VB2, slab model of the (11-20) surface, thickness ~8 Å, Cr replacing the outermost V atoms / DFT-PBE / D(E) averaged from about 0.2 eV below to about 0.2 eV above EF: 0.498 states/eV per atom / spin polarization P close to the Fermi level: 46.91 % / maximum atom-resolved spin moment: 1.241 Bohr magnetons
orthorhombic CoNiB(110) [Fmmm], 7.1-Å-thick slab / DFT-PBEsol / D(E) averaged from about 0.2 eV below to about 0.2 eV above EF: 0.994 states/eV per atom / spin polarization P close to the Fermi level: -42.05 % / maximum atom-resolved spin moment: 1.185 Bohr magnetons
HfZrSi4 [Pmma], (100) surface, 7.3 Å film / vdW-DF-C09 / D(E) averaged from about 0.2 eV below to about 0.2 eV above EF: 0.414 states/eV per atom
trigonal EuCd2As2 [P-3m1] / DFT-PBEsol (remark: doubtful) / D(E) averaged from about 0.2 eV below to about 0.2 eV above EF: 0.267 states/eV per atom / spin polarization P close to the Fermi level: 84.04 %
MgAg3, slab model of the (111) surface, thickness ~7 Å, Cd replacing the outermost Mg atoms / DFT-PBEsol (remark: doubtful) / D(E) averaged from about 0.2 eV below to about 0.2 eV above EF: 0.359 states/eV per atom
PtAl, slab model of the (110) surface, thickness: approx. 13 Å / PBE+rVV10L / D(E) averaged from about 0.2 eV below to about 0.2 eV above EF: 0.357 states/eV per atom
NiAgIn3 [P3m1], (11-20) surface, 4.6 Å film / DFT-PBE (remark: doubtful) / D(E) averaged from about 0.2 eV below to about 0.2 eV above EF: 0.591 states/eV per atom
hexagonal MoRu(11-20) [P-6m2], 6.9-Å-thick slab / DFT (LDA) / D(E) averaged from about 0.2 eV below to about 0.2 eV above EF: 1.162 states/eV per atom
rhombohedral Ti2CN(11-20) [R-3m], 6.0-Å-thick slab / DFT-PBEsol / D(E) averaged from about 0.2 eV below to about 0.2 eV above EF: 0.555 states/eV per atom
orthorhombic GeSi4C(010) [Imm2], 7.3-Å-thick slab / DFT (LDA) / D(E) averaged from about 0.2 eV below to about 0.2 eV above EF: 0.197 states/eV per atom
tetragonal WMo2(110) [I4/mmm], 4.4-Å-thick slab / DFT-PBEsol / D(E) averaged from about 0.2 eV below to about 0.2 eV above EF: 0.967 states/eV per atom
SnGe [F-43m] / AM05 (remark: doubtful) / D(E) averaged from about 0.2 eV below to about 0.2 eV above EF: 0.043 states/eV per atom